compound & space group & method & elastic constant (C11) [GPa] & elastic constant (C12) [GPa] & elastic constant (C13) [GPa] & elastic constant (C33) [GPa] & elastic constant (C44) [GPa] & elastic constant (C14) [GPa] \\
\hline
CaAu4InGa2 & R-3m & r2SCAN & 130 & 80.0 & 67.9 & 62.7 & 21.3 & -6.9 \\